single Co adatom on one layer of pseudomorphic Cu on Rh(111) by RPBE (remark: the same calculation in r2SCAN+rVV10 missed its lab check on metal adatoms; the added element's arrangement is assumed) => ΔE_ads from the free atom (negative = exothermic) -2.594 eV
α-cristobalite SiO2(101) slab bearing 4.9 single silanols (≡Si-OH) per square nanometer of surface, band of the O-H stretch of weakly hydrogen-bonded OH bonded to Si (the lower in wavenumber of 2 such; 4 modes per cell) at the reacting site after the step O-MoOCl3* + NH3 → O-MoOCl2(NH2)* + HCl (earlier: MoOCl4 binds at O-H and loses Cl as HCl), 1.6 nm² cell by r2SCAN+rVV10 (remark: such values missed their lab check in r2SCAN+rVV10; the product may have lower forms) => lowest harmonic frequency in the band 3665 cm-1, highest harmonic frequency in the band 3733 cm-1, band position in the harmonic approximation with the electric vector perpendicular to the surface 3670 cm-1, infrared absorption wavenumber (harmonic approx., in-plane field) 3703 cm-1
reaction RuCp2(g) + 5/2 AlH(CH3)2(g) → RuAl(s) + 3/2 Al(CH3)3(g) + 7/2 CH3CCH(g) by ωB97M(2) with measured sublimation enthalpies and rev-vdW-DF2's formation energy of the solid (remark: the same calculation in ωB97M-V missed its lab check) => 298 K reaction enthalpy 2.68 eV
Ga2O3 in the amorphous state, O atom (bonded to 3 Ga; 3.61 Å from the defect) at an O vacancy with one H 2.5 Å away (charge -1; as H on metal; the missing O was bonded to 3 Ga; the metals nearest to the vacant site are Ga at 1.1 Å, Ga at 1.6 Å, Ga at 2.5 Å, Ga at 3.1 Å and Ga at 3.4 Å) by r2SCAN meta-GGA (remark: such values missed their lab check; a learned potential made the glass; metals trap two of the electrons) => ¹⁷O quadrupolar coupling constant C_Q 4.99 MHz, quadrupolar asymmetry parameter ηQ 0.59
the aqueous cleavage of the Ti-O bond of Ti(OH)3-OTi(OH)3 (a cluster model of TiO2) by H3PO4, 2 further explicit waters, etchant at 1 mol/L, a path on which the metal first binds the new group by ωB97M-V/C-PCM//B3LYP-D4 (remark: this method missed its lab check; the change with temperature is unreliable; B3LYP-D4 and ωB97M-V disagree, so the saddle may be misplaced; the metal has fewer neighbors than in many solids, so may react far more easily than its film; the metal may hold too few waters; ωB97M-V's barriers on metals are below measured ones; forms with a further bridge, which can be much lower, were left out) => log₁₀(k_TST/s⁻¹) per bond (80 °C, [etchant] = 1 M) 5.4, log₁₀(k_TST/s⁻¹) per bond (160 °C, [etchant] = 1 M) 6.9
clean Ru(0001), band of the symmetric Ru-O stretch of O bonded to two Ru (one mode per cell) at the reacting site after the step RuO4 → RuO3* + O*, 1.0 nm² cell by rev-vdW-DF2 (remark: the product may have lower forms) => average interatomic distance in the bonds that stretch 1.879 Å
near-interface As dangling bond back-bonded to three Ga atoms in HfO2/GaAs(110), 1.3 Å into the GaAs from interface 1, the upper (110) face of GaAs against HfO2, total charge +1, reaction: As-H + H in a bond of the channel → bare As + H2 by r2SCAN + harmonic transition-state theory (remark: one path at one site in one model; the bonds that change differ from those named; only H's modes are counted; no tunnelling; not checked against measurements) => H/D KIE for the forward step at 125 °C 3.4, H/D KIE for the forward step at 400 °C 2.2
tungsten silicide (WSi2) (No. 139), Re diffusing by the vacancy mechanism, on W's site, paired with a vacancy of W by optB86b-vdW on r2SCAN geometries (remark: not checked against measurements; a structure wasn't relaxed in its final electronic state; an upper bound; activation energies built on it missed their lab check) => in-plane migration barrier, (001) plane 6.60 eV, Em (3D), upper bound 9.26 eV, E_saddle,max (solute hops) − E_min (solute–vacancy pair) 6.22 eV